Simulation summary

Crystal	Case	Theory	Remark	Result
(101)-oriented alpha-cristobalite SiO$_{2}$ with 4.9 Q3 Si-OH surface sites per nm²	band of the torsion of OH bonded to Si (one mode per cell) at the reacting site after the step O-SiMe3* + ZrCp(NMe2)3 → O-Zr(C5H5)(NMe2)2* + SiMe3(NMe2) (earlier: SiMe3(NMe2) binds at O-H and loses NMe2 as HNMe2), cell covering 1.6 square nanometres	rev-vdW-DF2	not checked against measurements; the product may have lower forms	IR intensity per cell with the field normal to the surface 39 km/mol
Si(100)-(2×1):H with one H bonded to each Si of every dimer	band of the symmetric C-H stretch of CH2 bonded to C and N (3 modes per cell) at the reacting site after the step Si-H* + Hf(NEt2)4 → Si-Hf(NEt2)3* + HNEt2, cell covering 1.2 square nanometres	DFT-PBEsol	not checked against measurements; the product may have lower forms; rough, from few k-points	in-plane IR intensity per cell (x + y) 190 km/mol
(10$\bar{1}$0) surface of β-Si$_{3}$N$_{4}$ bearing 4.5 NH$_{2}$ and 4.5 NH per square nanometer	band of the antisymmetric N-C stretch of CH3 bonded to N (3 modes per cell) at the reacting site after the step N-H* + Hf(NMe2)4 → N-Hf(NMe2)3* + HNMe2, cell covering 1.3 square nanometres	DFT-PBEsol	not checked against measurements; the product may have lower forms; rough, from few k-points	in-plane IR intensity per cell (x + y) 120 km/mol
($\bar{1}$11) facet of monoclinic HfO$_{2}$ hydroxylated to 2.3 terminal and 2.3 bridging OH sites per nm²	band of the bend of OH bonded to Hf (one mode per cell) at the reacting site before the step O-H* + InMe3 → O-InMe2* + CH4, cell covering 1.3 square nanometres	DFT-PBEsol	not checked against measurements	IR intensity per cell with the field normal to the surface 18 km/mol
amorphous InGaZnO$_{4}$ with a surface OH density of 6.9 nm⁻²	band of the C-C stretch of CH3 bonded to C (mixed with the wag of SiH2 bonded to N and O; the lower in wavenumber of 2 such; 2 modes per cell) at the reacting site before the step O-H* + O-SiH2(NEt2)* → (O)2SiH2* + HNEt2 (earlier: SiH2(NEt2)2 binds at O-H and loses NEt2 as HNEt2), cell covering 1.2 square nanometres	DFT-PBEsol	not checked against measurements; one small patch, and a learned potential made the glass; rough, from few k-points	in-plane IR intensity per cell (x + y) 410 km/mol